compound & space group & system & method & result & expt. \\
\hline
BaMnS2 & P4/nmm & - & r²SCAN+rVV10 & magnetic moment per atom 0.00 μB/atom & - \\
YCo$_{5}$ & P6/mmm & - & r²SCAN & formation enthalpy -0.07 eV/atom & - \\
LiSrVF6 & P-31c & - & r²SCAN+U & density ρ 3.52 g/cm³; energy above the convex hull of competing phases 10 meV/atom & - \\
Tl$_{2}$CdF$_{4}$ & I4/mmm & - & HSE06 & theoretical minimum direct energy gap 4.92 eV; density ρ 7.22 g/cm³; energy above the convex hull of competing phases 21 meV/atom & - \\
Ho$_{4}$OsZn$_{3}$ & Cmmm & - & r²SCAN & density ρ 10.21 g/cm³; energy above the convex hull of competing phases -1 meV/atom; density of states at the Fermi level 0.53 per eV per atom & - \\
NaCuF$_{4}$ & Cmc2$_{1}$ & - & r²SCAN & density ρ 3.66 g/cm³; energy above the convex hull of competing phases -17 meV/atom; E$_{coh}$ per atom 3.57 eV/atom & - \\
Heusler TiMnCo$_{2}$ & - & - & r²SCAN & volume per atom 12.5 Å^3/atom & - \\
Rb$_{4}$RaU$_{3}$O$_{12}$ & Fmm2 & spin-unpolarized & r²SCAN+rVV10 & volume per atom 19.4 Å^3/atom & - \\
johannsenite (CaMnSi$_{2}$O$_{6}$) & - & - & PBE & magnetic moment per atom 0.00 μB/atom & - \\
Ir$_{2}$FeAl & P4/mmm & - & r²SCAN & volume per atom 13.5 Å^3/atom & - \\
BiAlF$_{6}$ & P4$_{1}$22 & - & PBE0 & theoretical minimum direct energy gap 7.18 eV; theoretical band gap including spin-orbit coupling 5.96 eV; density ρ 3.51 g/cm³; energy above the convex hull of competing phases 68 meV/atom & - \\
HgGa$_{2}$O$_{2}$Se$_{2}$ & P2$_{1}$ & - & r²SCAN & density ρ 6.34 g/cm³; energy above the convex hull of competing phases 85 meV/atom; E$_{coh}$ per atom 3.57 eV/atom & - \\
Ca13Ni2Sn2 & Immm & - & r²SCAN & formation enthalpy -0.21 eV/atom & - \\
Li4Fe5MoO10 & P1 & - & r²SCAN & density ρ 5.10 g/cm³; energy above the convex hull of competing phases 71 meV/atom; E$_{coh}$ per atom 4.98 eV/atom & - \\
NaBeP & P6$_{3}$/mmc & - & a fit to the RPA's screening (on r²SCAN's bands) & reciprocal screening length 1.17 Å⁻¹ & - \\
Hg$_{2}$Ni$_{3}$PdS$_{6}$ & P-3m1 & - & r²SCAN+rVV10 & volume per atom 17.3 Å^3/atom & - \\
Ca3AsN & Pm-3m & - & r²SCANh & formation enthalpy -1.29 eV/atom & - \\
LuHfTaO$_{6}$ & Pna2$_{1}$ & - & r²SCAN & density ρ 9.54 g/cm³; energy above the convex hull of competing phases 29 meV/atom; E$_{coh}$ per atom 7.55 eV/atom & - \\
CdB$_{2}$O$_{4}$ & C2/c & - & r²SCAN & modulus of rigidity 30 GPa; E-modulus 82 GPa & - \\
MnPdF$_{4}$ & Pmn2$_{1}$ & - & r²SCAN+U & largest atomic magnetic moment 4.20 μB; μ_0M_s 0.00 T; E(lowest non-FM order) − E(FM) -81 meV per magnetic atom & - \\
Ca$_{2}$Pb & Pnma & - & PBE & volume per atom 33.1 Å^3/atom & - \\
LiRuO2F2 & P-421m & - & r²SCAN & density ρ 4.66 g/cm³; energy above the convex hull of competing phases 10 meV/atom; E$_{coh}$ per atom 4.51 eV/atom & - \\
cubic perovskite CsPbCl$_{3}$ & - & - & r²SCAN+rVV10 & density ρ 4.16 g/cm³; energy above the convex hull of competing phases 27 meV/atom; E$_{coh}$ per atom 3.37 eV/atom & density 4.168 g/cm³ (cubic perovskite, 323 K, X-ray density) \\
Rb$_{2}$LiAs$_{7}$ & Cm & - & HSEsol & volume per atom 37.1 Å^3/atom & - \\